With HSE06 hybrid DFT, we obtain for Sb substituting for Te (4-fold site) in Cr4VTe8 in P-3m1 (1 out of 16) a density of states within about 0.4 eV of the Fermi energy of 0.264 states/eV per atom, a spin polarization near the Fermi level of 37.47 %, a net spin magnetization integrated over the cell of 27.58 μB and a maximum local spin moment of 3.381 μB. Calculations on Y6As3TeS2 in C2/m with DFT-LDA yield a density of states within about 0.4 eV of the Fermi energy of 0.338 states/eV per atom. With r2SCAN meta-GGA, we obtain for Ag substituting for In in Mg7In in C2/m (1 out of 4) a density of states within about 0.4 eV of the Fermi energy of 0.379 states/eV per atom. With HSEsol, we obtain for Bi substituting for Sn in SnPt4Se10 in P-3m1 (1 out of 4) a density of states within about 0.4 eV of the Fermi energy of 0.105 states/eV per atom. With SCAN+rVV10, we obtain for a neutral Al-on-Cu antisite defect (next to 4 Al, 6 Cu and 2 Ti) in TiCu2Al in P2/m (36-atom supercell) a density of states within about 0.4 eV of the Fermi energy of 0.756 states/eV per atom. With HSE06 hybrid DFT, we obtain for a neutral Au-on-Ga antisite defect (8-fold site) in LaAu4Ga3 in P4/mmm (32-atom supercell) a density of states within about 0.4 eV of the Fermi energy of 0.383 states/eV per atom. With DFT (PBEsol), we obtain for Au substituting for Ru (site 5 of 11) in Ru11Rh3 in P3m1 (Au doping level: 9.09%) a density of states within about 0.4 eV of the Fermi energy of 0.950 states/eV per atom. With DFT (PBEsol), we obtain for Te substituting for Sb in MgAuSb in I-4m2 (-2% (001) epitaxial strain, dopant fraction 1/8) a density of states within about 0.4 eV of the Fermi energy of 0.230 states/eV per atom. Calculations on ScPdNi2 in P4/mmm with r2SCAN meta-GGA yield a density of states within about 0.4 eV of the Fermi energy of 0.617 states/eV per atom and a maximum local spin moment of 0.373 μB. With r2SCAN meta-GGA, we obtain for Ni substituting for Fe in Sc2FePt in Fm-3m (1 in 8) a density of states within about 0.4 eV of the Fermi energy of 0.888 states/eV per atom and a spin polarization near the Fermi level of -44.88 %. With r2SCAN+SOC, we obtain for a neutral Al-on-Nb antisite (next to 1 Al, 3 Nb and 12 V) in Nb3V8Al in P3m1 (36-atom cell) a density of states within about 0.4 eV of the Fermi energy of 1.134 states/eV per atom. Calculations on P substituting for Cu in rhombohedral LaCuO3 (1 out of 8) with HSEsol (remark: doubtful: the cells may differ in a second way, such as a distortion that only some of them made, so their differences needn't come from the stated change) yield a density of states within about 0.4 eV of the Fermi energy of 0.063 states/eV per atom. With r2SCAN-L, we obtain for ordered AlP0.8Sb0.2 in C2/m a density of states within about 0.4 eV of the Fermi energy of 0.232 states/eV per atom. Calculations on TiTaMo2 in P4/mmm with r2SCAN meta-GGA yield a density of states within about 0.4 eV of the Fermi energy of 1.179 states/eV per atom. With r2SCAN+SOC, we obtain for a neutral Pd vacancy (site 2 of 4) in MgHf2Pd9 in P4/mmm (24-atom cell) a density of states within about 0.4 eV of the Fermi energy of 0.430 states/eV per atom. Calculations on a neutral Mo-on-Nb antisite defect in Nb2V5Mo5 in C2/m (36-atom supercell) with r2SCAN meta-GGA yield a density of states within about 0.4 eV of the Fermi energy of 0.865 states/eV per atom. Calculations on the neutral W vacancy (site 2 of 2) in W2TiMoTe8 in P3m1 (36-atom supercell) with r2SCAN+rVV10 yield a density of states within about 0.4 eV of the Fermi energy of 0.481 states/eV per atom. With HSE03, we obtain for In substituting for Sc (8-fold site) in Sc5Sb3S in P63/mcm (3.33% In) a density of states within about 0.4 eV of the Fermi energy of 0.568 states/eV per atom. Calculations on HfTi2SnS8 in C2/m with r2SCAN meta-GGA yield a density of states within about 0.4 eV of the Fermi energy of 0.130 states/eV per atom. With rSCAN, we obtain for TaSi6C7 in R3m (remark: doubtful: the average over energy may be far from the value at the Fermi level itself, and can even change the other way) a density of states within about 0.4 eV of the Fermi energy of 0.135 states/eV per atom. Calculations on Sc4Pd2CuIn in R-3m with r2SCAN meta-GGA yield a density of states within about 0.4 eV of the Fermi energy of 0.661 states/eV per atom. With SCAN+rVV10, we obtain for Ni substituting for Co in TiCoSi in P-62m (1 out of 9) a density of states within about 0.4 eV of the Fermi energy of 0.622 states/eV per atom. With DFT (PBEsol), we obtain for Hf substituting for Co in Mn2CoGe in F-43m (1 out of 8) (remark: doubtful) a density of states within about 0.4 eV of the Fermi energy of 0.836 states/eV per atom and a maximum local spin moment of 2.657 μB. With DFT (PBEsol), we obtain for Ca5YAg3 in Amm2 a density of states within about 0.4 eV of the Fermi energy of 0.905 states/eV per atom and an energy of mixing ΔE_mix (reference states: Ca2Ag and Y2Ag, both in space group P-62m) of 40.18 meV atom⁻¹.